We ran HSE06 on Mo5WIr4Ni2 in Cm, No. 8 (remark: doubtful: it includes the strain energy of another functional's geometry) and found that its alloy formation enthalpy from the P-6m2 parent compounds Mo3Ir2Ni and W3Ir2Ni is 0.129 meV per atom. We ran BEEF-vdW on Mo3W3Ir4Ni2 in Imm2, No. 44 (remark: doubtful: it includes the strain energy of another functional's geometry) and found that its alloy formation enthalpy from the P-6m2 parent compounds Mo3Ir2Ni and W3Ir2Ni is 1.106 meV per atom.